Computed values

Na6O2ClBr (space group Cmmm) by MACE-MPA-0 (machine-learned potential) (remark: doubtful) => volume 20.0 Å³ per atom